Simulation summary

At the BEEF-vdW on rev-vdW-DF2 geometries level, an ordered monolayer of the phosphonic acid C10H6F17O3P (R-PO(OH)2 → RPO3* + H2, R = 1H,1H,2H,2H-perfluorodecyl) on Au(111) (clean surface) (remark: this kind of calculation missed its lab check; without the herringbone reconstruction) shows a packing density with the lowest energy per molecule (out of 2.29, 2.75 and 3.43) of 3.43 molecules/nm².
According to PBEsol (partly with r2SCAN force constants) + T-matrix and Boltzmann transport, Cl replacing P (Cl_P) in zincblende GaP (1 x 10^20 uncharged defects per cm³, chlorine relaxed away from the ideal site) (remark: the same calculation in r2SCAN missed its lab check; rough, as an atom is too loosely held to be harmonic) has a lattice thermal conductivity at 200 K of 30.9 W/(m K), a lattice thermal conductivity at 400 K of 18.6 W/(m K) and a lattice thermal conductivity at 600 K of 13.9 W/(m K).
At the r²SCAN level, IrSi (space group #62) (structure type MnP, b < a < c, shear plane (101), shear direction [010], all other σ_ij = 0) (remark: past the first instability in r2SCAN) shows a strain energy (at 17.5% shear strain) of 115.7 meV/atom and a strain energy (at 21% shear strain) of 147.1 meV/atom.
At the HSE06 on r2SCAN geometries level, a Ga atom (neighbours O at 1.77, 1.83 and 1.88 Å; nearest metal In at 2.85 Å; 2.5 Å from the defect) at an O vacancy holding one H (charge 0; as H on metal; the missing O was bonded to 1 In, 1 Ga and 2 Zn; nearest metals Zn at 2.0 Å, Zn at 2.0 Å, Ga at 2.5 Å, In at 2.6 Å and Ga at 3.3 Å) in amorphous InGaZnO4 (remark: a learned potential made the glass; this form is never the stable one in HSE06) shows a net s spin on the atom (in its PAW sphere) of 0.023 electrons, a net p spin on the atom (in its PAW sphere) of 0.050 electrons and a net d spin on the atom (in its PAW sphere) of 0.019 electrons.
According to PBE0-D3(BJ)/SMD//B3LYP-D4, the aqueous cleavage of the Ge-Si bond of GeH2(SiH3)-SiH3 (a cluster model of SiGe) by HF2⁻ (no further explicit waters, etchant at 1 mol/L, direct path with no adduct) (remark: this method missed its lab check; with so few waters the separated reactants lie too high, so the etchant seems too reactive) has a Gibbs energy of the reactant complex relative to the separated reactants (25 °C) of 30.0 kJ/mol, a Gibbs energy of the transition state relative to the separated reactants (2 Ge-F bonds form, Ge-Si breaks and H transfer, 25 °C) of 146.2 kJ/mol and a Gibbs energy of the product complex relative to the separated reactants (25 °C) of 41.9 kJ/mol.
At the r2SCAN+rVV10 level, the reaction O-Sn(NMe2)3* + O → O-Sn(NMe2)2(NMeCH2)* + OH (hydrogen abstraction by a radical; following O-H* + Sn(NMe2)4 → O-Sn(NMe2)3* + HNMe2; the grafted Sn is bonded to one O and one OH of the surface) on hydroxylated rutile SnO2(110) with 4.7 terminal and 4.7 bridging OH groups per nm² (1.29 nm² simulation cell) (remark: not checked against measurements; sensitive to the slab's thickness; the starting surface has a lower form) shows a reaction energy (from the separated reactants to the separated products) of -2.30 eV.
According to ωB97X-D3(BJ), the transition state of the gas-phase ligand exchange Pt(acac)2 + Al(CH3)2Cl → Pt(acac)Cl + Al(acac)(CH3)2 (singlet path, step 1 of 2; acac: acetylacetonate) has a Al-O distance (bond that the reaction forms) of 1.87 Å and a Al-O Mayer bond order (bond that the reaction forms) of 0.57.
According to r2SCAN ΔSCF on r2SCAN+rVV10 geometries, a C atom (in C3NiO3; bonded to O and Ni, and to Ir of the surface; one of 2 alike) of the adsorbed product of the step Ni(CO)4 → Ni(CO)3* + CO* on bare Ir(111) (coverage 0.98 per nm²) (remark: not checked against measurements; the product may have lower forms) has a core-level C 1s binding-energy shift (relative to C bonded to O and Ni in gaseous Ni(CO)4, after adding the adsorbate-free surface's work function) of -2.62 eV, an initial-state part of the C 1s shift (relative to C bonded to O and Ni in gaseous Ni(CO)4, after adding the adsorbate-free surface's work function) of 0.59 eV and a final-state (screening) part of the C 1s shift (relative to C bonded to O and Ni in gaseous Ni(CO)4, after adding the adsorbate-free surface's work function) of -3.21 eV.
According to PBEsol + Landauer transport, the Ni-doped Σ3 (112)[1-10] symmetric tilt grain boundary of fcc Rh (substitutional at Rh site, 2.83 solute atoms/nm²) (remark: the same calculation in r2SCAN missed its lab check on pure metals' clean boundaries; the functionals differ widely on the added resistance; what a magnetic solute adds depends strongly on the functional; the functionals differ on the solute's moment; may not be converged; its magnetic state is unsure) has a specific resistance added to the clean boundary's of 0.026 fΩ m², a specific resistance of 0.411 fΩ m², a mean electron reflection probability of 48.6 % and a Landauer conductance per area of 1.182 ×10¹⁵ S/m².
According to r²SCAN, an O atom (bonded to 4 In; 3.74 Å from the defect) at an O vacancy with one H 2.7 Å away (charge -1; as H on metal; the missing O was bonded to 4 In; the metals nearest to the vacant site are In at 1.9 Å, In at 2.3 Å, In at 2.6 Å, In at 2.7 Å and In at 2.8 Å) in amorphous indium gallium zinc oxide with an atomic ratio of In:Ga:Zn = 3:1:1 (remark: such values missed their lab check; a learned potential made the glass; it may ionize in a larger cell; metals trap two of the electrons, and in HSE06 such forms are almost never as stable as charge +1) has a quadrupole coupling C_Q of ¹⁷O of -2.23 MHz and a field-gradient asymmetry η of 0.67.
According to BEEF-vdW on rescaled rev-vdW-DF2 geometries, Nb in place of one Si atom 0.5 Å below the Si/Ti-terminated C54-TiSi2(131) surface (axes a < b < c) (remark: the same calculation in rev-vdW-DF2 missed its lab check on pure metals) has a substitution energy (Nb taken from solid Nb, Si returned to solid Si) of 0.34 eV and a segregation energy (from the like site 4.6 Å deep, negative if this site is favored) of -1.14 eV.
According to PBEsol on HSE06 geometries, Mo replacing Ge (Mo_Ge) in rutile GeO2 (space group #136) (charge +1, spin 1/2, about D2h symmetry, nucleus: O with 3 Ge at 1.87 to 1.91 Å, 4.42 Å from the atom with the most spin, mean of 8 alike) has an isotropic ¹⁷O hyperfine coupling a of -0.98 MHz, an axial ¹⁷O hyperfine coupling b (A∥ = a + 2b) of -0.51 MHz, a quadrupole coupling eQVzz/h of ¹⁷O of 7.78 MHz and a net spin on the atom (in its Voronoi cell) of 0.002 electrons.